{"compound": "tetragonal Co₅AlIn₂", "space_group": "I4/mmm", "method": "HSE06", "remark": "doubtful", "heat of formation [eV/atom]": -0.13}
{"compound": "tetragonal TaNi₂Si₂", "space_group": "I4/mmm", "method": "r2SCAN+rVV10", "heat of formation [eV/atom]": -0.53}
{"compound": "tetragonal SrPtSn₂Si", "space_group": "I4mm", "method": "r2SCAN", "heat of formation [eV/atom]": -0.64}
{"compound": "rhombohedral Sn₃Si₄Ge₇", "space_group": "R3m", "method": "PBEsol", "heat of formation [eV/atom]": 0.08}
{"compound": "orthorhombic Cd₅S₃Se₂", "space_group": "Immm", "method": "PBEsol", "heat of formation [eV/atom]": -0.52}
{"compound": "tetragonal MgPt₂In", "space_group": "I4/mmm", "method": "SCAN+rVV10", "heat of formation [eV/atom]": -0.82}
{"compound": "tetragonal Cs₂MgH₄", "space_group": "I4/mmm", "method": "WC", "heat of formation [eV/atom]": -0.43}
{"compound": "tetragonal NiCu₂Zn", "space_group": "P4/mmm", "method": "r2SCAN+rVV10", "heat of formation [eV/atom]": -0.12}
{"compound": "trigonal Hg₆S₃SeTe₂", "space_group": "P3m1", "method": "PET-OMAD-S (machine-learned potential)", "heat of formation [eV/atom]": -0.14}
{"compound": "hexagonal FrYO₂", "space_group": "P6₃/mmc", "method": "LDA", "heat of formation [eV/atom]": -2.96}
{"compound": "rhombohedral MgHgS₂", "space_group": "R-3m", "method": "PET-OMat-S+D3(BJ) (machine-learned potential)", "heat of formation [eV/atom]": -0.82}
{"compound": "monoclinic K₂YBiS₄", "space_group": "P2/m", "method": "r2SCAN", "heat of formation [eV/atom]": -1.59}
{"compound": "trigonal ScAl₂F₉", "space_group": "P-3m1", "method": "RPA@r2SCAN", "heat of formation [eV/atom]": -3.94}
{"compound": "monoclinic Nb₅Mo₃C₄", "space_group": "Cm", "method": "optB88-vdW", "remark": "doubtful: it includes the strain energy of another functional's geometry", "heat of formation [eV/atom]": -0.39}
{"compound": "cubic Mg₆SiO₈", "space_group": "Fm-3m", "method": "r2SCAN", "heat of formation [eV/atom]": -2.98}
{"compound": "orthorhombic Ba₂Au₂SnSbGe₄", "space_group": "Amm2", "method": "r2SCAN+rVV10", "heat of formation [eV/atom]": -0.50}